Within Meep, on r2SCAN, LuHfAu4 in P4/mmm, No. 123 (gap: HSE06, wavelength: 273, period: 110, width: 33, height: 165) is found to have a 273 nm extinction ratio as a wire-grid polarizer of 37.4 dB and a wire-grid transmission for the passed polarisation at 273 nm of 43 %.